DFT results

When 0.781 at.% Sb-substituted Ge (Fd-3m, impurity density 3.4×10²⁰ cm⁻³) (periodic array of neutral dopants, at the undoped r2SCAN lattice, no spin-orbit coupling, conduction band edge taken at L) is calculated with LAK on r2SCAN geometries (remark: the same calculation in HSE06 missed its lab check; the sampled k-points may miss some valleys), the EF − EV is 1.016 eV, the absorption-edge blueshift is 0.251 eV, the m*_opt (electrons) is 0.159 m_0 and the unscreened Drude plasma energy is 1.72 eV.